DFT results

| crystal | symmetry | system | functional | electron band mass [mₑ] |
|---|---|---|---|---|
| zinc tin oxide ZnSn₃O₄ | P4mm | external pressure of 3 GPa | LDA | 0.48 |